Q: What does LDA give for CdY3N in Pmmm?
A: The volume is 21.0 Å³/atom.

Q: What does TASK give for CdSe in Fm-3m (+2.4% biaxial strain in the (110) plane)?
A: The calculated smallest direct gap is 1.953 eV.
In experiments on unstrained CdSe (hexagonal, P63mc), the band gap is 1.74 eV.